DFT results

formula, space group, case, theory, remark, result
SnSe, -, isolated sheet, PET-OMat-S (machine-learned potential), -, lowest ω_opt(Γ) (< 0 if imaginary) 45.20 cm-1
CdI2-type CoBr2, -, -, rev-vdW-DF2, -, lowest ω_opt(Γ) (< 0 if imaginary) 95.20 cm-1
TiSiO4, Cmmm, -, PBE, doubtful, lowest ω_opt(Γ) (< 0 if imaginary) 25.68 cm-1; one-third of the trace of the high-frequency dielectric tensor 5.748; mean long-wavelength refractive index 2.398
layered hexagonal AlN, -, -, PBEsol, doubtful, lowest ω_opt(Γ) (< 0 if imaginary) 254.4 cm-1
NbSiC2, P63mc, -, PBEsol, -, lowest ω_opt(Γ) (< 0 if imaginary) 68.37 cm-1
TlAlAs2, P4/mmm, under 3 GPa, PBEsol, -, lowest ω_opt(Γ) (< 0 if imaginary) 56.11 cm-1
Cu2AlGaO4, P-3m1, -, PBE, -, lowest ω_opt(Γ) (< 0 if imaginary) 61.00 cm-1; one-third of the trace of the high-frequency dielectric tensor 5.643; mean long-wavelength refractive index 2.375
Mg2Sn, Fm-3m, at the lattice parameters of Mg2Pb, MACE-MPA-0 (machine-learned potential), -, lowest ω_opt(Γ) (< 0 if imaginary) 165.5 cm-1
LiInO2, I41/amd, -2.4% biaxial strain in the (001) plane, PBE+D3, -, lowest ω_opt(Γ) (< 0 if imaginary) 120.9 cm-1
FeB-type TiSi, -, "ε_[001] = +3%, uniaxial", PET-OMat-S (machine-learned potential), -, lowest ω_opt(Γ) (< 0 if imaginary) 155.4 cm-1
PbAs2Se2Te2, R-3m, at the lattice parameters of PbAs2S2Te2, rVV10, -, lowest ω_opt(Γ) (< 0 if imaginary) 39.18 cm-1
InAl3Sb2As2, Amm2, -, PBE+D4, -, lowest ω_opt(Γ) (< 0 if imaginary) 34.06 cm-1
ordered SnS0.5Se0.5, P4/mmm, "ε_[100] = +0.8%, uniaxial", PBE, -, lowest ω_opt(Γ) (< 0 if imaginary) -98.15 cm-1
MgCdZn2S4, P3m1, -, PET-OMAD-S (machine-learned potential), -, lowest ω_opt(Γ) (< 0 if imaginary) 41.90 cm-1
Nb4S3O5, -, isolated sheet, PBEsol, -, lowest ω_opt(Γ) (< 0 if imaginary) 66.89 cm-1
PbCd2SSe2, P-3m1, under biaxial strain of +1.2% in the (0001) plane, PBE, -, lowest ω_opt(Γ) (< 0 if imaginary) -32.07 cm-1
Cd6SSe2Te3, P3m1, -, PET-OMat-S (machine-learned potential), -, lowest ω_opt(Γ) (< 0 if imaginary) 18.77 cm-1
L10 PtPd, -, -, MACE-MPA-0 (machine-learned potential), -, lowest ω_opt(Γ) (< 0 if imaginary) 126.8 cm-1
hcp Rh, P6_3/mmc, -, PBE, -, lowest ω_opt(Γ) (< 0 if imaginary) 149.5 cm-1
YSc2In2N5, Immm, +0.8% biaxial strain in the (001) plane, PBE, -, lowest ω_opt(Γ) (< 0 if imaginary) 91.01 cm-1
ordered InP0.25As0.75, P3m1, -, LDA, -, lowest ω_opt(Γ) (< 0 if imaginary) 35.89 cm-1
W2MoO9, Cmmm, -, PET-OMAD-S (machine-learned potential), -, lowest ω_opt(Γ) (< 0 if imaginary) -308.2 cm-1
Al6P5As, P3m1, "+2% biaxial strain in the (0001) plane, other dimensions held", PBEsol, -, lowest ω_opt(Γ) (< 0 if imaginary) 56.21 cm-1; one-third of the trace of the high-frequency dielectric tensor 8.627
CoC2N2S2, -, "sheet, +6% uniaxial strain in its plane, at right angles to a shortest lattice vector, other dimensions held", PBE, -, lowest ω_opt(Γ) (< 0 if imaginary) 55.50 cm-1